Compound  Symmetry  Functional  Mass density [g cm⁻³]  Average nearest-neighbor distance ⟨d_NN⟩ [Å]  Unit cell dimension a [Å]  Average of the 8 shortest interatomic distances from the Pt site [Å]
Sn₈PtZn₃  #221  DFT-r2SCAN  7.640  2.843  6.630  2.830